Simulation summary

| compound | space group | system | functional | Al-Co distance (in the most stable configuration found) [Å] |
|---|---|---|---|---|
| cubic Cu | Fm-3m | Al-Co pair (Al on Cu's site and Co on Cu's site), 108-site supercell | r²SCAN | 2.55 |